We ran PBEsol on MnFe4Co2Pt [I4/mmm] and found that its wavenumber of the lowest-lying optical phonon at the Brillouin zone centre (negative if imaginary) is 83.71 cm-1.
We ran SevenNet-l3i5 (machine-learned potential) on orthorhombic Ir₇Ti₂ [#69] and found that its wavenumber of the lowest-lying optical phonon at the Brillouin zone centre (negative if imaginary) is -85.20 cm-1.
When tetragonal Ni₄Co₄Fe [#139] is calculated with EAM (force field), the wavenumber of the lowest-lying optical phonon at the Brillouin zone centre (negative if imaginary) is 168.1 cm-1.
We ran HSE06 on tetragonal Sn₃In₅ [#123] (remark: doubtful: it relaxed to a cell whose proportions differ from the given one's by over 8%) and found that its wavenumber of the lowest-lying optical phonon at the Brillouin zone centre (negative if imaginary) is 19.12 cm-1.
When tetragonal GaCuBe₂Te₄ [#121] is calculated with PBEsol, the wavenumber of the lowest-lying optical phonon at the Brillouin zone centre (negative if imaginary) is 73.25 cm-1, the direction-averaged optical dielectric constant is 9.911 and the n∞ (orientational average) is 3.148.
We ran r2SCAN on tetragonal NdSCl [#129] and found that its wavenumber of the lowest-lying optical phonon at the Brillouin zone centre (negative if imaginary) is 68.84 cm-1.
When C22H4F8O2 [P-1] (at 6 GPa) is calculated with PET-MAD-S 1.6+D3(BJ) (machine-learned potential), the wavenumber of the lowest-lying optical phonon at the Brillouin zone centre (negative if imaginary) is 64.70 cm-1.
When tetragonal RuPdEuGe₂ [#119] is calculated with MACE-MPA-0 (machine-learned potential), the wavenumber of the lowest-lying optical phonon at the Brillouin zone centre (negative if imaginary) is 77.10 cm-1.
We ran PET-OMat-S (machine-learned potential) on orthorhombic Co₂Nb₂GeSi [#26] and found that its wavenumber of the lowest-lying optical phonon at the Brillouin zone centre (negative if imaginary) is 116.8 cm-1.
We ran PET-OMAD-S (machine-learned potential) on trigonal Zn₅Hg₃S₆Te₂ [#156] and found that its wavenumber of the lowest-lying optical phonon at the Brillouin zone centre (negative if imaginary) is 14.63 cm-1.
When rhombohedral MnCrF₆ [#148] is calculated with PBEsol, the wavenumber of the lowest-lying optical phonon at the Brillouin zone centre (negative if imaginary) is 79.74 cm-1.
We ran vdW-DF on tetragonal ZrCa₂O₄ [#139] and found that its wavenumber of the lowest-lying optical phonon at the Brillouin zone centre (negative if imaginary) is -118.9 cm-1.
We ran PBEsol on BaMg2Cu3 [P4/mmm] and found that its wavenumber of the lowest-lying optical phonon at the Brillouin zone centre (negative if imaginary) is 56.83 cm-1.
When tetragonal LaIn₅Sr₄ [#123] is calculated with PBEsol, the wavenumber of the lowest-lying optical phonon at the Brillouin zone centre (negative if imaginary) is 37.79 cm-1.
When HfTiCo2Ge4 [P4mm] is calculated with PBEsol, the wavenumber of the lowest-lying optical phonon at the Brillouin zone centre (negative if imaginary) is 93.57 cm-1.
When monoclinic Ag₂SbInTe₄ [#5] is calculated with PET-OMat-S (machine-learned potential), the wavenumber of the lowest-lying optical phonon at the Brillouin zone centre (negative if imaginary) is 21.39 cm-1.
When tetragonal AgSbS₂ [#99] is calculated with GAM, the wavenumber of the lowest-lying optical phonon at the Brillouin zone centre (negative if imaginary) is -155.6 cm-1.
When orthorhombic In₂Y₃N₅ [#71] is calculated with r2SCAN, the wavenumber of the lowest-lying optical phonon at the Brillouin zone centre (negative if imaginary) is 86.04 cm-1.
When orthorhombic Mo₃B₄ [#71] is calculated with MACE-MPA-0 (machine-learned potential), the wavenumber of the lowest-lying optical phonon at the Brillouin zone centre (negative if imaginary) is 138.6 cm-1.
We ran PBEsol on Nb2AlMo [Fm-3m] and found that its wavenumber of the lowest-lying optical phonon at the Brillouin zone centre (negative if imaginary) is 122.9 cm-1.
When tetragonal SnCu₂Hf₂SiAs₂ [#115] is calculated with PBEsol, the wavenumber of the lowest-lying optical phonon at the Brillouin zone centre (negative if imaginary) is 68.22 cm-1.
When monoclinic Al₂WTi₂ [#12] is calculated with PBEsol, the wavenumber of the lowest-lying optical phonon at the Brillouin zone centre (negative if imaginary) is 129.2 cm-1.
We ran SevenNet-l3i5 (machine-learned potential) on Ba2MnB2O6 [R-3m] (remark: not the ground state) and found that its wavenumber of the lowest-lying optical phonon at the Brillouin zone centre (negative if imaginary) is 20.39 cm-1.
When trigonal Cd₃MgSeTe₃ [#156] is calculated with PET-OMat-S (machine-learned potential), the wavenumber of the lowest-lying optical phonon at the Brillouin zone centre (negative if imaginary) is 25.66 cm-1.